DFT results

amorphous InGaZnO4 of low density (5.24 g/cm³), O atom (bonded to 1 In and 3 Zn at 1.97 to 2.18 Å), defect-free, quenched sample 8 by r2SCAN meta-GGA (remark: such values missed their lab check; a learned potential made the glass) => ¹⁷O quadrupolar coupling constant C_Q 1.35 MHz, η (EFG) 0.22